monoclinic Ga6Te5Se (space group Cm) by PBEsol+D3(BJ) => reciprocal of the direction-averaged inverse hole effective mass 0.339 m0
monoclinic ordered Mg0.5Cd0.5S0.75Se0.25 (space group Cm) by HSE06 (remark: doubtful) => reciprocal of the direction-averaged inverse hole effective mass 0.619 m0
monoclinic Sb2S3 (space group P21/m) by r2SCAN+D3(BJ) => reciprocal of the direction-averaged inverse hole effective mass 0.276 m0
tetragonal CrPO5 (space group P4/n) by optPBE-vdW (remark: doubtful) => reciprocal of the direction-averaged inverse hole effective mass 4.841 m0
monoclinic RuAg2O2F4 (space group C2/m) by r2SCAN+rVV10 => reciprocal of the direction-averaged inverse hole effective mass 1.870 m0
orthorhombic ordered Sr0.5Ca0.5Se1.5S0.5 (space group Aem2) by GLLB-SC => reciprocal of the direction-averaged inverse hole effective mass 0.519 m0
hexagonal Na3Ba3AsSb2 (space group P-62m) by optB86b-vdW => reciprocal of the direction-averaged inverse hole effective mass 0.257 m0
monoclinic InSbS (space group Cm), two-dimensional structure, 1L nanosheet by PBEsol => reciprocal of the direction-averaged inverse hole effective mass 0.919 m0
monoclinic ordered HfS1.5Se0.5 (space group Pm) by rVV10 (remark: doubtful: two programs disagree under rVV10) => reciprocal of the direction-averaged inverse hole effective mass 0.430 m0
Sc3Ga4AlAs8 (space group Pm) by r2SCAN (remark: doubtful) => reciprocal of the direction-averaged inverse hole effective mass 0.236 m0
monoclinic Bi4SeS3Cl4 (space group Pm) by r2SCAN+D4 => reciprocal of the direction-averaged inverse hole effective mass 0.950 m0
orthorhombic K4IBrCl2F4 (space group Amm2) by r2SCAN => reciprocal of the direction-averaged inverse hole effective mass 1.626 m0, alloy formation enthalpy from the I4mm parent compounds K2BrClF2 and K2IClF2 -1.933 meV/atom